Calculated properties

[r²SCAN+rVV10] Ge(110), with one F on each top Ge atom, etch step (*Ge)(*GeF)2GeF + HF(g) → (*GeF)2GeF2 + *GeH (HF breaking the Ge-Ge back bond), 1.36 nm² cell: new Ge-F bond length in the product = 1.74 Å, new Ge-H bond length in the product = 1.54 Å